DFT results

Calculations on Pd substituting for Cu (site 2 of 2) in BaSr3Cu2 (C2/m) (1 in 12) with PBEsol yield a density of states within about 0.4 eV of the Fermi energy of 0.863 states/eV per atom. Calculations on LaNiGa3 (I4mm) with TM yield a density of states within about 0.4 eV of the Fermi energy of 0.501 states/eV per atom. Calculations on a Ru atom occupying a Ta lattice site (site 1 of 3) in HfZr$_2$Ta$_3$N$_6$ (P3m1, No. 156) (1 of 12 replaced) with PBEsol yield a density of states within about 0.4 eV of the Fermi energy of 0.305 states/eV per atom. With optB88-vdW, we obtain for W$_8$Ge$_2$GaSi$_{13}$ (I4mm, No. 107) (two solute atoms near each other) a density of states within about 0.4 eV of the Fermi energy of 0.207 states/eV per atom.